First-principles data

With r2SCAN, we obtain for an O atom (bonded to 1 Ga and 2 Zn; 3.02 Å from the defect) at an O vacancy (charge +2; the missing O was bonded to 2 Ga and 1 Zn; nearest metals Zn at 2.6 Å, Ga at 3.0 Å, Zn at 3.1 Å, Ga at 3.1 Å and In at 3.1 Å) in amorphous oxide with a metal composition of In:Ga:Zn = 1:1:4 (remark: such values missed their lab check; a learned potential made the glass; includes a lasting rearrangement of the glass) a quadrupole coupling C_Q of ¹⁷O of 5.06 MHz and a field-gradient asymmetry η of 0.48.
With r2SCAN, we obtain for an O atom (bonded to 1 In, 1 Ga and 2 Zn at 1.93 to 2.20 Å) in a-InGaZnO4 (cooling rate 3 K/ps) (defect-free, quenched sample 2) (remark: such values missed their lab check; a learned potential made the glass) a quadrupole coupling C_Q of ¹⁷O of 2.04 MHz and a field-gradient asymmetry η of 0.63.
Calculations on an O atom (neighbours Ga at 1.93 Å (which has 4 O), Zn at 1.94 Å (3 O), Zn at 2.00 Å (4 O), Zn at 2.16 Å (4 O); 2.61 Å from the defect) at an O vacancy (charge +2; the missing O was bonded to 2 In and 2 Zn; nearest metals Zn at 2.3 Å, In at 2.5 Å, Zn at 2.6 Å, In at 3.1 Å and In at 3.3 Å) in amorphous oxide with a metal composition of In:Ga:Zn = 4:2:3 with HSE06 on r2SCAN geometries (remark: such values missed their lab check; a learned potential made the glass) yield a quadrupole coupling C_Q of ¹⁷O of 2.06 MHz and a field-gradient asymmetry η of 0.54.
With r2SCAN, we obtain for an O atom (bonded to 3 Ga; 3.46 Å from the defect) at an O vacancy holding one H (charge +1; as H on metal; the missing O was bonded to 3 Ga; nearest metals Ga at 1.8 Å, Ga at 2.2 Å, Ga at 2.4 Å, Ga at 3.3 Å and Ga at 3.5 Å) in a-GaZnO (Ga:Zn = 5:1) (remark: such values missed their lab check; a learned potential made the glass) a quadrupole coupling C_Q of ¹⁷O of 5.32 MHz and a field-gradient asymmetry η of 0.28.
Calculations on an O atom (bonded to 1 In and 2 Ga at 1.87 to 2.14 Å) in amorphous In-Ga-Zn oxide (In:Ga:Zn = 2:2:1) (defect-free, quenched sample 7) with r2SCAN with semicore states (remark: such values missed their lab check; a learned potential made the glass) yield a quadrupole coupling C_Q of ¹⁷O of 5.12 MHz.
Calculations on an O atom (bonded to 3 In and 1 Ga; 2.66 Å from the defect) at an O vacancy holding one H (charge +1; as H on metal; the missing O was bonded to 2 In, 1 Ga and 1 Zn; nearest metals Ga at 2.0 Å, Zn at 2.2 Å, In at 2.4 Å, In at 2.6 Å and In at 2.8 Å) in amorphous oxide with a metal composition of In:Ga:Zn = 4:1:1 with LAK on r2SCAN geometries (remark: such values missed their lab check; a learned potential made the glass; the sign means little, as η is near 1) yield a quadrupole coupling C_Q of ¹⁷O of -1.67 MHz.
With r2SCAN, we obtain for an O atom (neighbours Ga at 1.87 Å (which has 4 O), In at 2.04 Å (4 O), In at 2.20 Å (4 O); 2.53 Å from the defect) at an O vacancy (charge 0; the missing O was bonded to 3 In; nearest metals In at 1.8 Å, In at 2.0 Å, In at 2.0 Å, Ga at 3.2 Å and In at 3.6 Å) in a-InGaO (In:Ga = 1:1) (remark: such values missed their lab check; a learned potential made the glass) a quadrupole coupling C_Q of ¹⁷O of 5.87 MHz and a field-gradient asymmetry η of 0.10.
Calculations on an O atom (bonded to 2 Ga and 1 Zn at 1.85 to 1.94 Å) in amorphous Ga-Zn oxide (Ga:Zn = 1:1) (defect-free, quenched sample 1) with LAK on r2SCAN geometries (remark: such values missed their lab check; a learned potential made the glass) yield a quadrupole coupling C_Q of ¹⁷O of 4.38 MHz.